Computed values

* the gas-phase ion-pair formation e⁻ + GaMe2(CH2tBu) → GaMe2⁻ + CH2tBu⁺ (rearranged) + e⁻: B2GP-PLYP-D3(BJ)//ωB97X-D3(BJ) (remark: not checked against measurements) minimum energy thermochemically required for the reaction at 0 K 8.63 eV
* the gas-phase dissociative ionization e⁻ + TiCl3(SMe) → TiCl2(SMe) + Cl⁺ + 2 e⁻: CCSD(T)//ωB97X-D3(BJ) (remark: not checked against measurements; some of this molecule's thresholds have a large triples correction) minimum energy thermochemically required for the reaction at 0 K 17.10 eV
* the gas-phase dissociative electron attachment e⁻ + Mo(allyl)(CO) → Mo(CO) + allyl⁻: B2GP-PLYP-D3(BJ)//ωB97X-D3(BJ) (remark: not checked against measurements; a ground state's spin is unsure; spin-contaminated) minimum energy thermochemically required for the reaction at 0 K 2.89 eV
* the gas-phase ion-pair formation e⁻ + HfBr3 → HfBr2⁺ + Br⁻ + e⁻: B2GP-PLYP-D3(BJ)//ωB97X-D3(BJ) (remark: not checked against measurements) minimum energy thermochemically required for the reaction at 0 K 8.65 eV
* dissociative electron attachment to gas-phase WH2F3 yielding WH2F2⁻ + F: CCSD(T)//ωB97X-D3(BJ) (remark: not checked against measurements; a ground state's spin is unsure) minimum energy thermochemically required for the reaction at 0 K 3.75 eV
* dissociative electron attachment to gas-phase NbF5(C2H4) producing NbF5⁻ and C2H4: PBE0-D3(BJ)//ωB97X-D3(BJ) (remark: not checked against measurements) minimum energy thermochemically required for the reaction at 0 K -1.48 eV
* reaction AlHCl2(g) + e⁻ → AlHCl(g) + Cl⁻(g): B2GP-PLYP-D3(BJ)//ωB97X-D3(BJ) (remark: not checked against measurements) minimum energy thermochemically required for the reaction at 0 K 1.49 eV
* the gas-phase dissociative electron attachment e⁻ + VO2F → VOF + O⁻: PBE0-D3(BJ)//ωB97X-D3(BJ) (remark: not checked against measurements) minimum energy thermochemically required for the reaction at 0 K 3.82 eV
* gas-phase ion-pair formation e⁻ + SiF2(SMe) → SiF2⁺ + SMe⁻ + e⁻: r2SCAN-D4//ωB97X-D3(BJ) (remark: not checked against measurements) minimum energy thermochemically required for the reaction at 0 K 10.66 eV
* Si(CF3)Cl⁺ + Cl + 2e⁻ channel in electron ionization of gaseous Si(CF3)Cl2: B2GP-PLYP-D3(BJ)//ωB97X-D3(BJ) (remark: not checked against measurements) minimum energy thermochemically required for the reaction at 0 K 12.70 eV
* gas-phase dissociative electron attachment e⁻ + Sn(iPr)(NMe2) → Sn(NMe2) + iPr⁻: B2GP-PLYP-D3(BJ)//ωB97X-D3(BJ) (remark: not checked against measurements) minimum energy thermochemically required for the reaction at 0 K 2.41 eV
* gas-phase dissociative ionization e⁻ + SiCpMe3 → SiCpMe2 + CH3⁺ + 2 e⁻: ωB97M-V//ωB97X-D3(BJ) (remark: not checked against measurements) minimum energy thermochemically required for the reaction at 0 K 13.76 eV